DFT results

HSE06 with spin–orbit coupling predicts that the ZnTe$_{0.375}$Se$_{0.625}$/MgSe$_{0.75}$S$_{0.25}$ heterojunction on InP(001) has a conduction-band edge of MgSe0.75S0.25 above that of ZnTe0.375Se0.625 of 0.289 eV, a valence-band edge of ZnTe0.375Se0.625 above that of MgSe0.75S0.25 of 1.50 eV, a computed band gap E$_{g}$ of ZnTe0.375Se0.625 of 1.84 eV and a computed band gap E$_{g}$ of MgSe0.75S0.25 of 3.62 eV. r²SCAN+rVV10 with HSE06 band edges predicts that a hexagonal C (0001)/orthorhombic RuGa$_{2}$ (010) Schottky contact (remark: this method failed a lab check: a barrier's change between two metals on one substrate) has a Φ$_{Bn}$ of 0.955 eV and a Φ$_{Bp}$ of -0.366 eV. r²SCAN+rVV10 with HSE06 band edges gives an orthorhombic NiSi (001)/trigonal CdAs$_{2}$O$_{6}$ (10$\bar{1}$0) Schottky contact (remark: this method failed a lab check: a barrier's change between two metals on one substrate) a Φ$_{Bn}$ of 0.0620 eV and a Φ$_{Bp}$ of 4.16 eV. r²SCAN+rVV10 gives rhombohedral MoB$_{2}$ (01$\bar{1}$2) covered by bct In (101), lattice match 4 a work of separation per unit area of 2.46 J m⁻², a minimum distance across the interface d$_{min}$ of 2.37 angstrom and a contact potential difference V$_{CPD}$ of -0.276 eV.